Computed values

Crystal & Symmetry & System & Functional & Remark & Isotropic ²⁹Si hyperfine coupling a [MHz] & Axial ²⁹Si hyperfine coupling b (A∥ = a + 2b) [MHz] \\
\hline
diamond cubic Si & Fd$\bar{3}$m & $\mathrm{Mn_{Si}}$ center, charge -1, spin 2, about Cs symmetry, nucleus: Si with 3 Si at 2.33 Å and 1 Mn at 2.43 Å, 2.43 Å from the atom with the most spin & DD-PBE0 on HSE06 geometries & may be spin-contaminated; the isotropic part lacks core polarization & 15.3 & -0.94 \\
zinc blende SiC & - & $\mathrm{B_{C}}$ center, 3C polytype, charge 0, spin 1/2, about C1 symmetry, nucleus: Si with 3 C at 1.87 to 1.88 Å and 1 B at 2.02 Å, 2.02 Å from the atom with the most spin & HSE & the isotropic part lacks core polarization & -45.7 & -27.0 \\